Computed values

Q: What does r2SCAN give for a Hf self-interstitial (Hf_i) in m-hafnium(IV) oxide (spin state with total moment 0 μB for defect charge +2 and 1 μB for defect charge +1) (remark: a lower electronic state was found; the host also self-traps holes; such values missed their lab check)?
A: The emission bandwidth at 0 K for hole capture by a center of charge +1 is 0.45 eV.

Q: What does HISS give for Si-site Au (Au_Si) in β-trisilicon tetranitride (spin state with total moment 1 μB for defect charge -2 and 0 μB for defect charge -3) (remark: such values missed their lab check)?
A: The FWHM at 0 K of the luminescence from electron capture by a centre of charge -2 is 0.41 eV and the emission bandwidth at 0 K for hole capture by a center of charge -3 is 0.44 eV.

Q: What does DD-r²SCAN give for a Si self-interstitial (Si_i) in 4H-carborundum (spin state with total moment 1 μB for defect charge +3 and 0 μB for defect charge +2) (remark: one charge is never the lowest (negative U); such values missed their lab check)?
A: The FWHM at 0 K of the luminescence from electron capture by a centre of charge +3 is 0.40 eV and the emission bandwidth at 0 K for hole capture by a center of charge +2 is 0.43 eV.

Task: estimate the HISS result for a Cu interstitial (Cu_i) in elemental silicon (spin state with total moment 0 μB for defect charge +1 and 1 μB for defect charge 0) (remark: depends on the cell's size; such values missed their lab check).
Answer: FWHM at 0 K of the luminescence from electron capture by a centre of charge +1 0.04 eV and emission bandwidth at 0 K for hole capture by a center of charge 0 0.04 eV

Task: estimate the DD-r²SCAN result for Ca on Ga's site next to a vacancy of N in wurtzite GaN (P63mc) (net spin 0 μB at charge +2 and 1 μB at charge +1) (remark: such values missed their lab check).
Answer: FWHM at 0 K of the luminescence from electron capture by a centre of charge +2 0.40 eV